According to GGA-PBEsol, Cu at the Mg position (next to 1 S and 3 Se) in Mg<sub>3</sub>SSe<sub>2</sub> (space group Imm2, #44) (substituted fraction x = 1/15) has a largest on-site spin moment of 0.325 μB.